{"compound": "Zr4Hg", "space_group": "C2/m", "method": "r²SCAN", "cell volume per atom [Å3/atom]": 22.7}
{"compound": "Ni4AgAl5", "space_group": "P4/mmm", "method": "PET-OMat-S (machine-learned potential)", "ΔEf [eV atom⁻¹]": -0.53}
{"compound": "SiTe", "space_group": "Cmc21", "system": "uniaxial [001] strain of -0.75%", "method": "rev-vdW-DF2", "cell volume per atom [Å3/atom]": 28.3}
{"compound": "C12H8AgN5O3", "space_group": "C2", "system": "at 1.5 GPa", "method": "LDA", "hole conductivity effective mass (directional harmonic mean) [mₑ]": 3.289}
{"compound": "CaSc2Pt3", "space_group": "P4/mmm", "system": "-3% uniaxial strain along [001]", "method": "mBEEF", "density of states within about 0.2 eV of the Fermi energy [states/eV per atom]": 0.534}
{"compound": "MoW3NiSi7", "space_group": "Pmm2", "method": "PBEsol", "cell volume per atom [Å3/atom]": 15.0}
{"compound": "Fe2Ni9Si", "space_group": "P4/mmm", "method": "PBEsol", "magnetic moment per atom [μB/atom]": 0.81}
{"compound": "Ru6CoNi3", "space_group": "P4mm", "system": "ε_biax = -3.6% in the (001) plane", "method": "SOGGA", "remark": "doubtful", "maximum local spin moment [Bohr magnetons]": 0.713}